Within spin-polarised G₀W₀@HSE06, titanium(III) oxide (Immm) (start: HSE06) is found to have a margin from the conduction edge up to the lowest empty d level by G0W0 from HSE06 of 0.00 eV.